Simulation summary

Compound, Space group, Functional, net magnetization [μB/atom]
KMnCrF6, P4/nmm, GGA-PBE, 0.89